DFT results

Compound, Symmetry, Theory, Result
MgHfIr2, Fm-3m, r2SCAN, lattice parameter a 6.339 Å; ρ_calc 15.31 g cm⁻³; average nearest-neighbor distance ⟨dNN⟩ 2.745 Å; min. internuclear distance 2.745 Å
ZrTiNi4Si12, C2/m, mBEEF, DOS within ~0.4 eV of EF 0.397 states/eV per atom
RhAg2In, P4/mmm, vdW-DF, DOS within ~0.4 eV of EF 0.286 states/eV per atom
tetragonal CoPt5Cu4, "P4/mmm, #123", r2SCAN, magnetization M 0.3 μB per atom